Simulation summary

According to GGA-PBEsol, rhombohedral SrPdH₆ [R-3m, no. 166] has a formation energy of -0.32 eV/atom.

According to r²SCAN, Mn2MoN [P-6m2] has a crystallographic density Dx of 8.207 g/cm3, an average distance from each atom to its closest neighbor of 2.158 Å, an a-axis lattice constant of 2.695 Å, a cell length c of 7.073 Å and a ⟨dNN⟩ (Mo site, 12-fold coordination) of 2.741 Å.

At the r²SCAN level, monoclinic Ag₁₀AlCd [C2/m, no. 12] shows a DOS near EF (about ±0.4 eV) of 0.267 states/eV per atom.

According to HSE03, monoclinic Ba₂Sr₄N₃H₃ [C2/m, no. 12] (ε_biax = +1.5% in the (010) plane, all other strains zero) has a calculated direct gap Eg,dir of 2.413 eV, a strain energy of 2.455 meV atom⁻¹ and a ⟨σ∥⟩ (tension positive) of 1.228 GPa.

At the GW (G₀W₀@r2SCAN) level, monoclinic C₂I₆Se [P2₁/m, no. 11] (P = 3 GPa) (remark: doubtful) shows a calculated band gap of 0.24 eV.

At the LDA level, trigonal Hf₃TaAl₂C₂ [P3m1, no. 156] shows a calculated band gap of 0.00 eV.

According to PET-MAD-S 1.6 (machine-learned potential), Zr4N3 [C2/m] has a formation energy of -1.76 eV/atom.

According to r2SCAN+rVV10, trigonal NbTiMoS₆ [P3m1, no. 156] (remark: doubtful: it includes the strain energy of another functional's geometry) has a formation energy of -1.23 eV/atom.

At the SevenNet-0 (machine-learned potential) level, tetragonal Ca₃ScPt₄ [P4/mmm, no. 123] (remark: without LO-TO splitting) shows a highest phonon wavenumber at q = 0 (without LO–TO splitting) of 204 cm^-1.

According to r²SCAN, dolomite CaMgC₂O₆ [R-3, no. 148] (under uniaxial strain of +1.6% in the [11-20] direction) has a cell length c of 15.85 Å, a crystallographic density Dx of 2.862 g/cm3, an average distance from each atom to its closest neighbor of 1.474 Å, a minimum first-shell coordination distance d_min of Ca of 2.384 Å, a largest Ca–ligand distance in the first coordination shell of 2.390 Å and an average lateral strain of -0.534 %. When unstrained CaMgC2O6 (dolomite, R-3) is measured, a = 4.808, c = 16.01 Å (hexagonal axes) and the density is 2.86 g/cm³ (298 K, specific gravity).

At the MACE-MPA-0 (machine-learned potential) level, tetragonal ordered Sn₀.₁Ge₀.₉ [I-4m2, no. 119] shows a Voigt–Reuss–Hill shear modulus of 34.11 GPa, a modulus of elasticity (Hill average) of 87.49 GPa, an elastic stiffness constant C11 of 119.6 GPa, an elastic stiffness constant C12 of 31.53 GPa, an elastic stiffness constant C13 of 50.99 GPa and an elastic stiffness constant C33 of 96.88 GPa.

According to r²SCAN, cubic Fr₂KGaCl₆ [Fm-3m, no. 225] has a median photon energy of the optical transitions of 10.47 eV.